{"formula": "an uncharged 180° domain wall in a CuInP2S6-type monolayer of CuInP2Se6", "case": "started between two rows of mobile ions, two walls per 2 cells", "xc": "GGA-PBEsol", "remark": "not checked against measurements; the wall may be at a saddle, and functionals differ widely", "wall energy (negative if stripes are preferred) [meV/Å]": 1.08, "peak polar displacement between the walls as a share of the uniform layer's": 0.99}
{"formula": "uncharged 180° domain wall in an SnS-type monolayer of SnS", "case": "at -2% strain along the armchair axis with the other axis held, started on a row with an upper metal, two walls per 10 cells", "xc": "r2SCAN+rVV10", "remark": "not checked against measurements; the wall may be at a saddle, and functionals differ widely", "wall energy (negative if stripes are preferred) [meV/Å]": 45.00, "wall width (from the steepest gradient between rows) [Å]": 6.9, "peak polar displacement between the walls as a share of the uniform layer's": 0.99}
{"formula": "uncharged 180° domain wall in an NbOI2-type monolayer of NbOI2", "case": "at +4% strain along the metal-oxygen chain axis with the other axis held, started between two pairs of chains, two walls per 4 cells", "xc": "LDA", "remark": "not checked against measurements; the wall may be at a saddle, and functionals differ widely", "wall energy (negative if stripes are preferred) [meV/Å]": 0.42, "wall width (from the steepest gradient between rows) [Å]": 4.3, "peak polar displacement between the walls as a share of the uniform layer's": 1}